First-principles data

According to LDA, a sheet of B2NAs (C2) (2 layers) has a VBM depth below vacuum of 5.49 eV.